Simulation summary

| compound | case | functional | remark | result |
|---|---|---|---|---|
| bilayer of GaSe-type Ga2SSe (S-Ga-Ga-Se from the bottom) on GaSe in AbbA BaaB stacking | stacking notation starts at the bottom, capitals mark anions, common in-plane lattice imposed on the layers | optB86b-vdW | not checked against measurements | Ev vs. top-surface vacuum level -5.578 eV; vacuum-aligned CBM (top-side vacuum reference) -4.089 eV |
| a bilayer of GaSe-type Ga2SSe (Se-Ga-Ga-S from the bottom) on ZrS2 in AbC AccA stacking | sites lettered from the bottom, anions in capitals, strained to a common lattice | LDA | not checked against measurements | Ev vs. top-surface vacuum level -6.163 eV; vacuum-aligned CBM (top-side vacuum reference) -5.655 eV |
| single layer of Ga2Te3 adopting an α-In2Se3-type lattice | optimized from a polar initial structure, lower metal tetrahedrally and upper metal octahedrally coordinated | PBEsol with spin-orbit coupling | not checked against measurements; rough, as the gap is nearly or fully closed; the polar form is unstable; another form is lower than the polar one | energy of the valence band top at the Gamma point measured from the vacuum level above -5.019 eV; conduction-band minimum E_CBM at fractional position 0.96 along Γ→M, with the vacuum level above set to zero -4.903 eV |
| bilayer of BiTeCl (Te-Bi-Cl from the bottom) on BiTeCl (Cl-Bi-Te from the bottom) in AcB CaB stacking | stacking sequence read from the bottom up, capital letters denote anions | r2SCAN+rVV10 | not checked against measurements | energy of the valence band top at the Gamma point measured from the vacuum level above -6.650 eV; projected weight of the highest-energy valence band state on layer 1 from the bottom 50 %; projected weight of the highest-energy valence band state on layer 2 from the bottom 50 %; CBM at Γ vs. vacuum (top surface) -5.044 eV; share of the CBM partial charge density in layer 1 from the bottom 54 %; share of the CBM partial charge density in layer 2 from the bottom 46 % |
| parallel two-layer stack with ZrS2 (AbC) below and MgCl2 (AbC) above | stacking notation starts at the bottom, capitals mark anions, common in-plane lattice imposed on the layers | rev-vdW-DF2 with spin-orbit coupling | not checked against measurements | energy of the valence band top at the Gamma point measured from the vacuum level above -6.436 eV; projected weight of the highest-energy valence band state on layer 1 from the bottom 100 %; projected weight of the highest-energy valence band state on layer 2 from the bottom 0.00 %; M-point conduction-band minimum (CBM) measured from the upper-surface vacuum level -5.397 eV; share of the CBM partial charge density in layer 1 from the bottom 100 %; share of the CBM partial charge density in layer 2 from the bottom 0.00 % |
| bilayer CdI2 with parallel AbC AbC stacking | stacking sequence read from the bottom up, capital letters denote anions | HSE06 on r2SCAN+rVV10 geometries | not checked against measurements | vacuum-aligned VBM (top-side vacuum, at fractional distance 0.18 from Γ to M) -6.905 eV; projected weight of the highest-energy valence band state on layer 1 from the bottom 50 %; projected weight of the highest-energy valence band state on layer 2 from the bottom 50 %; M-point conduction-band minimum (CBM) measured from the upper-surface vacuum level -3.575 eV; share of the CBM partial charge density in layer 1 from the bottom 50 %; share of the CBM partial charge density in layer 2 from the bottom 50 % |
| monolayer TaOBr2 (NbOI2 type) | geometry optimization started from a polar phase | HSE06 on r2SCAN+rVV10 geometries | not checked against measurements; it has no polar well | valence band maximum relative to the vacuum above (at X) -6.085 eV; E_CBM(Y) − E_vac (top side) -4.225 eV |
| monolayer boron phosphide on a polar monolayer of CuInP2Se6 | 2×2 on 1×1 cells, the polar layer strained to fit, the polar layer's dipole away from boron phosphide, which lies on its side without the Cu | optB86b-vdW | not checked against measurements | Ev vs. top-surface vacuum level -5.302 eV; vacuum-aligned CBM (top-side vacuum reference) -4.796 eV |
| a parallel bilayer of CdI2-type ZnBr2 in AbC BcA stacking | sites lettered from the bottom, anions in capitals | rev-vdW-DF2 with spin-orbit coupling | not checked against measurements | energy of the valence band top at the Gamma point measured from the vacuum level above -6.978 eV; projected weight of the highest-energy valence band state on layer 1 from the bottom 50 %; projected weight of the highest-energy valence band state on layer 2 from the bottom 50 %; M-point conduction-band minimum (CBM) measured from the upper-surface vacuum level -3.947 eV; share of the CBM partial charge density in layer 1 from the bottom 50 %; share of the CBM partial charge density in layer 2 from the bottom 50 % |
| a bilayer of GaSe-type GaInS2 (S-Ga-In-S from the bottom) on HfSe2 in AbC AccA stacking | sites lettered from the bottom, anions in capitals, strained to a common lattice | LDA | not checked against measurements | Ev vs. top-surface vacuum level -5.902 eV; vacuum-aligned CBM (top-side vacuum reference) -5.655 eV |
| a bilayer of HfSSe (Se-Hf-S from the bottom) on HfS2 in AbC AcB stacking | sites lettered from the bottom, anions in capitals, strained to a common lattice | r2SCAN+rVV10 | not checked against measurements | energy of the valence band top at the Gamma point measured from the vacuum level above -6.036 eV; projected weight of the highest-energy valence band state on layer 1 from the bottom 0.00 %; projected weight of the highest-energy valence band state on layer 2 from the bottom 100 %; M-point conduction-band minimum (CBM) measured from the upper-surface vacuum level -5.008 eV; share of the CBM partial charge density in layer 1 from the bottom 4 %; share of the CBM partial charge density in layer 2 from the bottom 96 % |
| bilayer of PtSSe (Se-Pt-S from the bottom) on PtSSe (S-Pt-Se from the bottom) in AbC AcB stacking | stacking sequence read from the bottom up, capital letters denote anions | r2SCAN+rVV10 | not checked against measurements | E_VBM relative to the top-surface vacuum level, at k = Γ + 0.25(K − Γ) -6.329 eV; projected weight of the highest-energy valence band state on layer 1 from the bottom 53 %; projected weight of the highest-energy valence band state on layer 2 from the bottom 47 %; conduction-band minimum E_CBM at fractional position 0.50 along Γ→M, with the vacuum level above set to zero -5.043 eV; share of the CBM partial charge density in layer 1 from the bottom 45 %; share of the CBM partial charge density in layer 2 from the bottom 55 % |
| bilayer of GaSe-type Ga2SSe (S-Ga-Ga-Se from the bottom) on SnS2 in AbC BccB stacking | stacking notation starts at the bottom, capitals mark anions, common in-plane lattice imposed on the layers | r2SCAN+rVV10 | not checked against measurements | E_VBM relative to the top-surface vacuum level, at k = Γ + 0.21(K − Γ) -6.086 eV; projected weight of the highest-energy valence band state on layer 1 from the bottom 8 %; projected weight of the highest-energy valence band state on layer 2 from the bottom 92 %; M-point conduction-band minimum (CBM) measured from the upper-surface vacuum level -4.956 eV; share of the CBM partial charge density in layer 1 from the bottom 98 %; share of the CBM partial charge density in layer 2 from the bottom 2 % |
| AbC/BcA-stacked ZrSSe over SnS2 (S, Zr and Se planes from the bottom up) | stacking notation starts at the bottom, capitals mark anions, common in-plane lattice imposed on the layers | LDA | not checked against measurements | Ev vs. top-surface vacuum level -5.886 eV; vacuum-aligned CBM (top-side vacuum reference) -5.624 eV |
| anti-aligned MgBr2-on-GaSe bilayer in the AbbA BaC registry | stacking notation starts at the bottom, capitals mark anions, common in-plane lattice imposed on the layers | optB86b-vdW | not checked against measurements | Ev vs. top-surface vacuum level -5.817 eV; vacuum-aligned CBM (top-side vacuum reference) -3.974 eV |
| an α-In2Se3-type monolayer of Al2Se2Te (Se-Al-Se-Al-Te from the bottom) | the polar form is the one with its fourfold metal below, in the reversed form with its fourfold metal above, on the polar form's lattice | GGA-PBEsol | not checked against measurements | Ev vs. top-surface vacuum level -4.842 eV; vacuum-aligned CBM (top-side vacuum reference) -2.976 eV |
| a bilayer of HfSSe (S-Hf-Se from the bottom) on HfSe2 in AbC AcB stacking | sites lettered from the bottom, anions in capitals, strained to a common lattice | LDA | not checked against measurements; rough, as the gap is nearly or fully closed | Ev vs. top-surface vacuum level -5.468 eV; vacuum-aligned CBM (top-side vacuum reference) -5.335 eV |
| HfSSe on GaSe with the Se plane at the interface (Se-Hf-S upward), AbbA CaB stacking | stacking notation starts at the bottom, capitals mark anions, common in-plane lattice imposed on the layers | optB86b-vdW | not checked against measurements | Ev vs. top-surface vacuum level -5.828 eV; vacuum-aligned CBM (top-side vacuum reference) -5.101 eV |
| sheet of NbOI2-type TaOClI, Cl side up and I side down | geometry optimization started from a polar phase | GGA-PBEsol | not checked against measurements; it has no polar well | Ev vs. top-surface vacuum level -5.750 eV; vacuum-aligned CBM (top-side vacuum reference) -4.935 eV |
| ZrSSe (S/Zr/Se, bottom to top) atop monolayer ZrSe2, AbC BaC stacking | stacking notation starts at the bottom, capitals mark anions, common in-plane lattice imposed on the layers | HSE06 on r2SCAN+rVV10 geometries | not checked against measurements | energy of the valence band top at the Gamma point measured from the vacuum level above -6.200 eV; projected weight of the highest-energy valence band state on layer 1 from the bottom 99 %; projected weight of the highest-energy valence band state on layer 2 from the bottom 1 %; M-point conduction-band minimum (CBM) measured from the upper-surface vacuum level -5.118 eV; share of the CBM partial charge density in layer 1 from the bottom 100 %; share of the CBM partial charge density in layer 2 from the bottom 0.00 % |
| a bilayer of PtSSe (Se-Pt-S from the bottom) on HfS2 in AbC AbC stacking | sites lettered from the bottom, anions in capitals, strained to a common lattice | optB86b-vdW | not checked against measurements | Ev vs. top-surface vacuum level -6.517 eV; vacuum-aligned CBM (top-side vacuum reference) -6.025 eV |
| PtSe2 monolayer on a polar single-layer CuGaP2Se6 substrate | PtSe2(√3×√3)/polar layer(1×1), interlayer twist 30°, polar layer strained to commensurability, its Cu side at the interface, its dipole toward the interface | rev-vdW-DF2 with spin-orbit coupling | not checked against measurements | valence band maximum relative to the vacuum above (at 0.67 of the way from Γ to M in the supercell's folded zone) -5.560 eV; projected weight of the highest-energy valence band state on layer 1 from the bottom 34 %; projected weight of the highest-energy valence band state on layer 2 from the bottom 66 %; conduction band minimum at the supercell Γ point relative to the vacuum level above -4.684 eV; share of the CBM partial charge density in layer 1 from the bottom 74 %; share of the CBM partial charge density in layer 2 from the bottom 26 % |
| PtSSe (Se/Pt/S, bottom to top) atop monolayer PtSe2, AbC BaC stacking | stacking notation starts at the bottom, capitals mark anions, common in-plane lattice imposed on the layers | LDA | not checked against measurements | Ev vs. top-surface vacuum level -5.951 eV; vacuum-aligned CBM (top-side vacuum reference) -5.368 eV |
| a bilayer of ZrSSe (S-Zr-Se from the bottom) on HfSe2 in AbC AcB stacking | sites lettered from the bottom, anions in capitals, strained to a common lattice | rev-vdW-DF2 | not checked against measurements | Ev vs. top-surface vacuum level -5.656 eV; vacuum-aligned CBM (top-side vacuum reference) -5.379 eV |
| SnSSe on GaSe with the S plane at the interface (S-Sn-Se upward), AbbA CaB stacking | stacking notation starts at the bottom, capitals mark anions, common in-plane lattice imposed on the layers | optB86b-vdW | not checked against measurements | Ev vs. top-surface vacuum level -5.634 eV; vacuum-aligned CBM (top-side vacuum reference) -5.310 eV |
| PtSSe on GaS with the S plane at the interface (S-Pt-Se upward), AbbA BaC stacking | stacking notation starts at the bottom, capitals mark anions, common in-plane lattice imposed on the layers | LDA | not checked against measurements | Ev vs. top-surface vacuum level -5.357 eV; vacuum-aligned CBM (top-side vacuum reference) -4.292 eV |
| SnS-type single-layer SnGeSeTe (top sublayer Ge + Se, bottom sublayer Sn + Te) | geometry optimization started from a polar phase | GGA-PBEsol | not checked against measurements; another form is lower than the polar one | Ev vs. top-surface vacuum level -4.416 eV; vacuum-aligned CBM (top-side vacuum reference) -3.715 eV |
| SnSSe (Se-Sn-S from the bottom) on HfSe2 bilayer in AbC AbC stacking | stacking notation starts at the bottom, capitals mark anions, common in-plane lattice imposed on the layers | rev-vdW-DF2 | not checked against measurements | Ev vs. top-surface vacuum level -6.075 eV; vacuum-aligned CBM (top-side vacuum reference) -5.705 eV |
| parallel bilayer of Bi2Te3 in AbCaB AbCaB stacking | stacking sequence read from the bottom up, capital letters denote anions | rev-vdW-DF2 | not checked against measurements | Ev vs. top-surface vacuum level -5.294 eV; vacuum-aligned CBM (top-side vacuum reference) -4.604 eV |
| AbC BcA-stacked parallel MgCl2-on-PtSe2 heterobilayer | stacking notation starts at the bottom, capitals mark anions, common in-plane lattice imposed on the layers | rev-vdW-DF2 with spin-orbit coupling | not checked against measurements | energy of the valence band top at the Gamma point measured from the vacuum level above -5.450 eV; projected weight of the highest-energy valence band state on layer 1 from the bottom 100 %; projected weight of the highest-energy valence band state on layer 2 from the bottom 0.00 %; conduction-band minimum E_CBM at fractional position 0.44 along Γ→M, with the vacuum level above set to zero -4.357 eV; share of the CBM partial charge density in layer 1 from the bottom 99 %; share of the CBM partial charge density in layer 2 from the bottom 1 % |
| bilayer of GaSe-type GaInS2 (S-Ga-In-S from the bottom) on GaSe in AbbA CaaC stacking | stacking notation starts at the bottom, capitals mark anions, common in-plane lattice imposed on the layers | optB86b-vdW | not checked against measurements | Ev vs. top-surface vacuum level -6.164 eV; vacuum-aligned CBM (top-side vacuum reference) -4.854 eV |
| bilayer of WSiGeN4 (N-Si-N-W-N-Ge-N from the bottom) on WSi2N4 in AbBcBbA CaAbAaC stacking | stacking notation starts at the bottom, capitals mark anions, common in-plane lattice imposed on the layers | rev-vdW-DF2 | not checked against measurements | Ev vs. top-surface vacuum level -5.827 eV; vacuum-aligned CBM (top-side vacuum reference) -4.095 eV |